Simulation summary

At the DFT (r2SCAN) level, O diffusion along the Σ5 (001) twist grain boundary in bcc W (remark: this method missed its lab check) shows an energy of the segregated solute minus that at its most stable site in bulk W of -3.32 eV.